DFT results

Sn replacing Al in tetragonal ordered In0.25Ga0.25Al0.5P (I-42m, no. 121) (sublattice concentration 1/16) was studied in DFT-PBEsol (remark: doubtful), where its substitution energy equals 1.97 eV.
trigonal HfP2O6ClF (P3m1, no. 156) was studied in MS2 (remark: doubtful: it includes the strain energy of another functional's geometry), where its E_f equals -2.48 eV per atom.
A (10-10) slab of CsBr (about 13 Å thick, with potassium in place of the outermost cesium) was studied in DFT-PBEsol, where its average nearest-neighbor distance equals 3.398 Å, its out-of-plane distance between the outermost atoms equals 9.719 Å and its shortest interatomic distance between a substituted site and the remainder of the film equals 3.252 Å.
The (010) surface plane of monoclinic SnZnO2 (Pm, no. 6) (15.3 Å slab) was studied in vdW-DF2, where its ionisation energy equals 4.75 eV.
Cr4AgZnTe8 (F-43m) was studied in DFT-HSE06, where its density of states within about 0.4 eV of the Fermi energy equals 0.221 states/eV per atom, its spin polarization ratio near the Fermi energy equals 19.01 % and its highest spin moment of any atom equals 3.390 μ_B.
Within DFT-PBEsol, a neutral Pt-on-Co antisite in tetragonal CoPt6Sn (P4/mmm, no. 123) (32-site supercell) (remark: doubtful) is found to have a net spin magnetic moment per cell of 2.744 μ_B.
Within DFT-HSE06, the (110) surface of LaYRuPd (F-43m) (4.9 Å film) is found to have a density of states within about 0.2 eV of the Fermi energy of 0.456 states/eV per atom.
The (110) surface plane of tetragonal Y3ScAg2 (P4/mmm, no. 123) (10.0 Å slab) was studied in mBEEF, where its density of states within about 0.2 eV of the Fermi energy equals 1.034 states/eV per atom.
A nanosheet of triclinic ordered SnS0.5Se1.5 (P-1, no. 2) (N = 2 layers) was studied in r2SCAN+D3(BJ), where its electron affinity χ equals 5.41 eV.
The (010) surface plane of monoclinic PbSnSSe (Cm, no. 8) (4.2 Å slab) was studied in DFT-HSE06, where its average nearest-neighbor distance equals 2.658 Å, its slab thickness between the outermost nuclei equals 2.206 Å and its shortest interatomic distance equals 2.562 Å.
Within DFT-PBEsol, the (001) surface plane of tetragonal Mo4AlS8 (I-4m2, no. 119) (9.7 Å slab) is found to have a surface energy γ of 0.52 J m⁻².
Within r2SCAN+rVV10, Ni replacing Pd in hexagonal Y2PdAs2 (P63mc, no. 186) (sublattice concentration 1/8) is found to have a substitution energy of 0.33 eV.
Within DFT-PBEsol, the (100) surface plane of orthorhombic La3Cu2Sn2 (Immm, no. 71) (6.6 Å slab) (remark: doubtful) is found to have a spin polarization ratio near the Fermi energy of 7.13 %.
Cs replacing Ba in cubic BaNbO3 (sublattice concentration 1/8) was studied in optPBE-vdW (remark: doubtful: it includes the strain energy of another functional's geometry), where its substitution energy equals 1.94 eV.
tetragonal YSc2Al (P4mm, no. 99) was studied in HSEsol, where its computed E_g equals 0.00 eV.
A neutral Au-on-Zn antisite in tetragonal Pd2AuZn (P4/mmm, no. 123) (32-atom cell, chemical potentials of the pure elements) was studied in DFT-PBEsol, where its ΔE_f equals 1.26 eV.
Bi substituting for Hg in montroydite (HgO) (Pnma) (6.25% Bi) was studied in HSE06+D3(BJ), where its computed maximum gap around the Fermi energy equals 1.111 eV and its computed gap between the highest occupied and lowest unoccupied levels equals 0.000 eV. Measurements on undoped HgO (Pnma) find a band gap of 2.2 eV.
The (11-20) surface plane of rhombohedral Ba2AuN (R3m, no. 160) (4.0 Å slab) was studied in DFT-r2SCAN, where its average nearest-neighbor distance equals 2.707 Å, its slab thickness between the outermost nuclei equals 2.412 Å and its shortest interatomic distance equals 2.495 Å.
The neutral C vacancy in hexagonal Mn2AuC (P63/mmc, no. 194) (32-site supercell) was studied in PBEsol+DMFT, where its maximum dynamically screened moment of a d shell in the paramagnetic state equals 3.270 μ_B and its highest instantaneous on-site magnetic moment of the d electrons equals 3.489 μ_B.
Within MACE-MPA-0 (machine-learned potential), a neutral Zn-on-Mg antisite in hexagonal MgCdZnO3 (P63mc, no. 186) (48-atom cell, chemical potentials of the pure elements) is found to have a ΔE_f of 2.34 eV.
The (110) surface plane of cubic NpTe (Fm-3m, no. 225) (10.8 Å slab) was studied in DFT-PBEsol, where its average nearest-neighbor distance equals 3.016 Å, its slab thickness between the outermost nuclei equals 9.006 Å and its shortest interatomic distance equals 2.961 Å.
Within optPBE-vdW, a neutral I-on-Br antisite in orthorhombic ordered AuBr0.5I0.5 (Cmme, no. 67) (32-atom cell, chemical potentials of the pure elements) (remark: doubtful: it includes the strain energy of another functional's geometry) is found to have a ΔE_f of 0.10 eV.
The (001) surface plane of monoclinic Ca5Pd2 (C2/c, no. 15) (7.6 Å slab) was studied in DFT-r2SCAN, where its average nearest-neighbor distance equals 2.867 Å, its slab thickness between the outermost nuclei equals 6.285 Å and its shortest interatomic distance equals 2.753 Å.
Within DFT-r2SCAN, V substituting for Ti in TiSi3C4 (Amm2) (1 in 6) is found to have a net spin magnetic moment per cell of 1 μ_B and a highest spin moment of any atom of 0.764 μ_B.